Compound & Symmetry & System & Functional & Remark & Result \\
\hline
tetragonal BaAg2In2(100) & P4/nmm & film thickness 7.2 Å & PBEsol & doubtful: the cells may differ in a second way, such as a distortion that only some of them made, so their differences needn't come from the stated change & work function 3.32 eV \\
MnP-type VS & - & - & PBEsol+DMFT & - & largest lasting moment of a d shell in the paramagnet 0.442 μB; largest instantaneous moment of a d shell 1.899 μB; mass enhancement of the quasiparticles 1.529 \\
tetragonal MgZn2Te3(100) & I-4m2 & film thickness 10.9 Å & r2SCAN+D4 & - & electron affinity 3.22 eV \\
hexagonal MgV4AlC2 & P-6m2 & Al_V^0 defect (site 1 of 2), simulation box of 32 atoms & HSE06 & - & density of states within about 0.4 eV of the Fermi level 0.422 states/eV per atom \\
monoclinic Y4SnSbS2 & P2/m & - & HSE06 & - & calculated band gap 0.00 eV \\
HfNbMn2 & P4/mmm & Zr substituting for Nb, 1 in 8 & PBEsol & - & density of states within about 0.4 eV of the Fermi level 0.916 states/eV per atom; spin polarisation near the Fermi level -19.27 %; largest spin moment on one atom 0.335 μB \\
monoclinic CdSnZn2O4 & Pm & - & HSE06+D3(BJ) & - & calculated widest gap near the Fermi level 1.283 eV; calculated gap between filled and empty levels 1.283 eV \\
orthorhombic CSi3 & Pmmn & - & r²SCAN & - & energy of formation 0.13 eV per atom \\
orthorhombic Ca2MnO4 & Cmce & Va_O^0 defect (6-fold site), 28 atoms per supercell, pure elements as reference & r2SCAN+rVV10 & not the ground state; doubtful: it includes the strain energy of another functional's geometry & defect formation energy 4.26 eV \\
Sr2GeN2 & Cmce & (110) surface, 7.3 Å film & PBEsol & - & ionization potential 2.66 eV \\
hexagonal Ca2La3Sn3 & P63/mcm & Va_Sn^0 defect, simulation box of 32 atoms & LDA & - & density of states within about 0.4 eV of the Fermi level 0.739 states/eV per atom \\
orthorhombic SrZnGa & Imm2 & - & PET-MAD-S 1.6 (machine-learned potential) & without LO-TO splitting & top optical phonon 169 cm⁻¹ \\